Computed values

crystal	symmetry	method	lowest Γ-point phonon frequency excluding acoustic modes (imaginary reported as negative) [cm-1]	mean high-frequency relative permittivity	long-wavelength index of refraction (isotropic average)	refractive index difference ne − no
CaZn2TeO6	No. 146	r2SCAN+D3(BJ)	95.84	3.804	1.950	-0.041